HfMoN2 (#187) ((11-20) biaxial strain, ε = +1.5%) was studied in RPBE, where its atomic volume equals 11 Å3/atom.

Within PBE+D3(BJ), In2TeSe (#160) (external pressure of 4 GPa) is found to have a calculated energy gap of 0.3 eV.

Within LDA, GaAlAsSb (#160) ((0001) biaxial strain, ε = +2%) is found to have an E_strain of 7.734 meV atom⁻¹ and an average in-plane stress (tensile positive) of 2.454 GPa.

Within PBEsol, AuNiO2 (#194) ([1-100] axis strained uniaxially by -3%) is found to have a mean transverse strain ε_trans of 1.034 %.

Within PBEsol, Mn2Fe4CdPb (R-3m) (remark: doubtful: it includes the strain energy of another functional's geometry) is found to have a formation energy from the elements of 0.5 eV per atom.

Within rev-vdW-DF2, TaWS2Te2 (#8) ([010] axis strained uniaxially by +3%) is found to have an atomic volume of 22 Å3/atom.

AlCu2InO4 (P-3m1) (-2.4% biaxial strain in the (0001) plane, other dimensions held) was studied in PBEsol, where its mean nearest-neighbour distance equals 1.883 Å, its minimum first-shell distance around Cu equals 1.831 Å and its longest center-to-vertex distance in the Cu coordination polyhedron equals 1.841 Å.

Cd3SeTe2 (#44) ((001) biaxial strain, ε = +0.75%) was studied in HSE06@PBE, where its calculated min. direct gap equals 1.281 eV.